DFT results

Q: What does hybrid DFT (HSE06) give for the Rb₂KAs(112̄0) surface (P6₃/mmc, no. 194) (14.6 Å thick)?
A: The average nearest-neighbour interatomic distance is 3.435 Å, the slab thickness d between the centres of the outermost atoms is 12.22 Å and the min. internuclear distance is 3.204 Å.

Q: What does vdW-DF-cx give for the Rb₅Cl₄I(110) surface (I4/mmm, no. 139) (10.1 Å thick)?
A: The valence band maximum below the vacuum level is 5.56 eV.

Q: What does hybrid DFT (HSE06) give for O replacing C (next to 6 V) in VTaCSi (P3̄m1, no. 164) (1 out of 8)?
A: The mean density of states in a window of roughly ±0.4 eV centred on EF is 0.312 states/eV per atom.

Q: What does DFT (r2SCAN) give for IrNi₆Cu₅ (Immm, no. 71)?
A: The mean density of states in a window of roughly ±0.4 eV centred on EF is 0.974 states/eV per atom, the spin polarisation in the vicinity of the Fermi level is -42.23 % and the highest spin moment of any atom is 0.645 Bohr magnetons.

Q: What does r2SCAN+D3(BJ)-ATM give for the (100) surface of LiRuO3 (Pnma) (10.3 Å film)?
A: The mean density of states in a window of roughly ±0.2 eV centred on EF is 0.584 states/eV per atom.

Task: estimate the AM05 result for the (0001) surface of MgAg3 (P63/mmc) (9.5 Å film) (remark: doubtful: it includes the strain energy of another functional's geometry).
Answer: E_surf 1.03 J/m²

Q: What does hybrid DFT (HSE06) give for the (100) surface of CoCrAs2 (Pmn21) (6.9 Å film)?
A: The work function Φ is 4.86 eV.

Task: estimate the DFT (r2SCAN) result for PbCdSn2Se4 (P2/m).
Answer: length of lattice vector a 7.339 Å, lattice parameter b 4.220 Å and unit-cell parameter c 7.362 Å

Task: estimate the hybrid DFT (HSE06) result for the Mg₂ZnS₂Se(110) surface (Cmc2₁, no. 36) (18.0 Å thick).
Answer: valence band maximum below the vacuum level 7.02 eV

Task: estimate the r2SCAN+SOC result for Ge replacing Sb in Zr₅RuSb₃ (P6₃/mcm, no. 193) (1 out of 12) (remark: doubtful: it includes the strain energy of another functional's geometry).
Answer: substitutional energy -0.10 eV

Task: estimate the RS-DDH result for KBa₂BiO (P2/m, no. 10).
Answer: computed widest gap in the density of states around EF 0.742 eV and computed HOMO-LUMO gap 0.742 eV

Q: What does hybrid DFT (HSE06) give for a neutral Ca vacancy (site 5 of 5) in Ca5MnP4 (Cm) (30-atom cell) (remark: not the ground state)?
A: The computed widest gap in the density of states around EF is 0.984 eV, the computed HOMO-LUMO gap is 0.000 eV, the total spin moment per cell is 13 Bohr magnetons and the highest spin moment of any atom is 4.355 Bohr magnetons.

Task: estimate the DFT (r2SCAN) result for NbMo₂ (P3̄m1, no. 164).
Answer: length of lattice vector a 4.514 Å, unit-cell parameter c 5.559 Å, mass per unit volume 9.641 g/cc, average nearest-neighbour interatomic distance 2.763 Å and min. internuclear distance 2.761 Å

Task: estimate the AM05 result for Na replacing Ca in calcium scandium oxide (Cmcm, no. 63) (1 out of 6) (remark: doubtful: it includes the strain energy of another functional's geometry).
Answer: substitutional energy 4.62 eV

Task: estimate the DFT-PBEsol result for the (101) surface of MgCu2Zn4 (I4/mmm) (7.7 Å film).
Answer: E_surf 1.34 J/m²

Task: estimate the HSE06+D3(BJ) result for Ni₂SeS₃ (P3̄m1, no. 164) (remark: doubtful: it includes the strain energy of another functional's geometry).
Answer: formation enthalpy -0.38 eV/atom